Within r²SCAN+D3(BJ), a neutral O monovacancy in NbOCl2Br (No. 5) (30-atom supercell) is found to have a cell spin magnetic moment of 2 Bohr magnetons and a largest on-site spin moment of 0.737 Bohr magnetons.

Within HSE06 hybrid DFT, O on the N site in H4MnAs3NS6 (No. 146) (1 out of 4) is found to have a cell spin magnetic moment of 19 Bohr magnetons and a largest on-site spin moment of 4.507 Bohr magnetons.

Cu on the Zn site (next to 4 Se) in Zn4SSe3 (No. 115) (1 out of 16) was studied in HSE06 hybrid DFT (remark: doubtful), where its cell spin magnetic moment equals 1 Bohr magnetons and its largest on-site spin moment equals 0.261 Bohr magnetons.

Bi on the Te site (site 2 of 4) in Cd7Se3Te4 (No. 160) (1 out of 12) was studied in DFT (PBEsol) (remark: doubtful: the moment doesn't fit the electron count, so bands are partly filled on this k-mesh), where its cell spin magnetic moment equals 0.556 Bohr magnetons and its largest on-site spin moment equals 0.120 Bohr magnetons.

Hf on the Al site in chalcopyrite copper aluminum sulfide (1 out of 10) was studied in DFT (PBEsol), where its cell spin magnetic moment equals 1 Bohr magnetons and its largest on-site spin moment equals 0.380 Bohr magnetons.

Bi on the Mg site in MgGeP2 (magnesium germanium phosphide) (No. 122) (1 out of 10) was studied in WC (remark: doubtful: the moment doesn't fit the electron count, so bands are partly filled on this k-mesh), where its cell spin magnetic moment equals 0.814 Bohr magnetons and its largest on-site spin moment equals 0.242 Bohr magnetons.

A neutral Sn-on-S antisite (site 3 of 3) in Zr2Sn2S3Se5 (P3m1) (36-atom cell) was studied in rVV10 (remark: doubtful: the moment doesn't fit the electron count, so bands are partly filled on this k-mesh), where its cell spin magnetic moment equals 1.246 Bohr magnetons and its largest on-site spin moment equals 0.318 Bohr magnetons.

Within r²SCAN+rVV10, Bi on the Ni site in NiB2SiO6 (No. 148) (1 out of 7) is found to have a cell spin magnetic moment of 11 Bohr magnetons and a largest on-site spin moment of 1.620 Bohr magnetons.

Na on the Ni site in O1-nickel dioxide (No. 164) (1 out of 9) was studied in DFT-LDA, where its cell spin magnetic moment equals 2.953 Bohr magnetons and its largest on-site spin moment equals 0.310 Bohr magnetons.

Ge on the Sn site in Ag2FeSnS4 (No. 42) (1 out of 4) was studied in DFT (PBEsol), where its cell spin magnetic moment equals 0.000 Bohr magnetons and its largest on-site spin moment equals 3.002 Bohr magnetons.

Cu on the Sn site in La2Sn2O7 (lanthanum stannate) (No. 227) (1 out of 8) was studied in r2SCAN meta-GGA, where its cell spin magnetic moment equals 1 Bohr magnetons and its largest on-site spin moment equals 0.487 Bohr magnetons.

Within r2SCAN meta-GGA, Pd on the Rh site in RhTeBr (No. 156) (1 out of 9) (remark: doubtful) is found to have a cell spin magnetic moment of 0.407 Bohr magnetons and a largest on-site spin moment of 0.133 Bohr magnetons.

Within EV93, Ag on the Pd site in ScPdNi2 (No. 123) (1 out of 8) (remark: doubtful) is found to have a cell spin magnetic moment of 3.088 Bohr magnetons.

Sc on the Y site (6-fold site) in Y7FeI12 (No. 148) (1 out of 14) was studied in r2SCAN meta-GGA, where its cell spin magnetic moment equals 2 Bohr magnetons and its largest on-site spin moment equals 0.894 Bohr magnetons.

N on the O site in a sheet of Pb2CdO2I2 (1 out of 10) was studied in r²SCAN+rVV10, where its cell spin magnetic moment equals 1 Bohr magnetons and its largest on-site spin moment equals 0.552 Bohr magnetons.

P on the S site (site 1 of 3) in Ag2BiAlS4 (No. 31) (6.25% P doping) was studied in r²SCAN+D4, where its cell spin magnetic moment equals 1 Bohr magnetons and its largest on-site spin moment equals 0.219 Bohr magnetons.

A neutral Ta monovacancy in a sheet of TaOI2 (32-atom supercell) was studied in r2SCAN meta-GGA (remark: doubtful), where its cell spin magnetic moment equals 1 Bohr magnetons.

Within Hartree-Fock, B on the Si site in MgZnSiO4 (No. 12) (1 out of 4) is found to have a cell spin magnetic moment of 1 Bohr magnetons and a largest on-site spin moment of 0.722 Bohr magnetons.

Bi on the Cd site in stannite-type Cu2CdSiTe4 (1 out of 4) was studied in r2SCAN meta-GGA (remark: doubtful), where its cell spin magnetic moment equals 0.255 Bohr magnetons and its largest on-site spin moment equals 0.077 Bohr magnetons.

A neutral Ba monovacancy (12-fold site) in Ba2CuTeO6 (No. 12) (40-atom supercell) was studied in r2SCAN meta-GGA, where its cell spin magnetic moment equals 4 Bohr magnetons and its largest on-site spin moment equals 0.892 Bohr magnetons.

Within r2SCAN meta-GGA, Cr on the Mo site in alpha-molybdenum diboride (1 out of 8) (remark: doubtful) is found to have a cell spin magnetic moment of 2.522 Bohr magnetons.

A neutral Be monovacancy (site 2 of 3) in Be3HgZn2Te6 (No. 156) (36-atom supercell) was studied in DFT (PBEsol) (remark: doubtful), where its cell spin magnetic moment equals 0.198 Bohr magnetons and its largest on-site spin moment equals 0.025 Bohr magnetons.

Mo on the Pb site in rocksalt lead(II) telluride (1 out of 16) was studied in DD-PBE0 (remark: doubtful: the k-mesh, or the interpolation on it, may be too coarse), where its cell spin magnetic moment equals 4 Bohr magnetons and its largest on-site spin moment equals 2.455 Bohr magnetons.

Within DFT (PBEsol), Co5Ni4 (No. 139) is found to have a cell spin magnetic moment of 31.65 Bohr magnetons and a largest on-site spin moment of 1.675 Bohr magnetons.

Sc on the Ti site in LiNbO3-type magnesium metatitanate (1 out of 8) was studied in TASK, where its cell spin magnetic moment equals 1 Bohr magnetons and its largest on-site spin moment equals 0.126 Bohr magnetons.

Within LAK, As on the P site in CoPO4 (cobalt(III) phosphate) (No. 62) (25% As doping) (remark: not the ground state) is found to have a cell spin magnetic moment of 16 Bohr magnetons and a largest on-site spin moment of 3.151 Bohr magnetons.

Sb on the Te site (next to 4 Hg) in Hg4Zn2Se3Te3 (No. 6) (1 out of 6) was studied in HSE06 hybrid DFT (remark: doubtful), where its cell spin magnetic moment equals 0.001 Bohr magnetons and its largest on-site spin moment equals 0.001 Bohr magnetons.

Bi on the Te site (next to 6 Li and 3 Na) in NaLiTe (No. 189) (5.56% Bi doping) was studied in DFT (PBEsol), where its cell spin magnetic moment equals 1 Bohr magnetons and its largest on-site spin moment equals 0.285 Bohr magnetons.

Within r²SCAN+rVV10, a neutral K vacancy (8-fold site) in K4CdCl6 (R-3c) (44-atom cell) is found to have a cell spin magnetic moment of 1 Bohr magnetons and a largest on-site spin moment of 0.070 Bohr magnetons.

Within DFT (PBEsol), Ta on the Mo site (site 1 of 2) in SrMoN3 (No. 1) (1 out of 6) is found to have a cell spin magnetic moment of 1 Bohr magnetons and a largest on-site spin moment of 0.180 Bohr magnetons.

Within PBEsol+SOC, Re on the Hg site in α-mercuric sulfide (1 out of 12) (remark: doubtful: the moment doesn't fit the electron count, so bands are partly filled on this k-mesh) is found to have a cell spin magnetic moment of 0.787 Bohr magnetons, a largest on-site spin moment of 0.575 Bohr magnetons and a magnitude of the largest atomic orbital magnetic moment of 0.013 Bohr magnetons.

I on the Te site in NaGaTe2 (No. 122) (1 out of 16) was studied in r2SCAN meta-GGA, where its cell spin magnetic moment equals 0.999 Bohr magnetons and its largest on-site spin moment equals 0.137 Bohr magnetons.